We ran rev-vdW-DF2 on Os3O6Br5Cl (No. 42) (+1% [100] uniaxial strain) and found that its atomic volume is 21 Å³/atom.
When C16H8N2 (No. 2) (at 2 GPa) is calculated with rVV10, the average electron effective mass is 1.71 mₑ.
We ran r2SCAN meta-GGA on LuFeSi (No. 139) (remark: doubtful: it relaxed to a cell whose proportions differ from the given one's by over 8%; without LO-TO splitting) and found that its highest optical phonon frequency at Γ is 356 1/cm.
We ran r2SCAN meta-GGA on Zr2IrNi3Si4 (No. 115) (+0.5% equibiaxial strain in (001)) and found that its a is 3.865 angstrom, its cell length c is 9.378 angstrom, its ρ is 7.860 g/cm3, its mean NN distance is 2.389 angstrom, its shortest Zr nearest-neighbour distance is 2.945 angstrom and its first-shell Zr bond distance (max.) is 3.385 angstrom.